First-principles data

PbSb2O6-type calcium metaantimonate (P-31m) was studied in DFT (PBEsol) (remark: without LO-TO splitting), where its top zone-centre optical mode equals 648 cm⁻¹.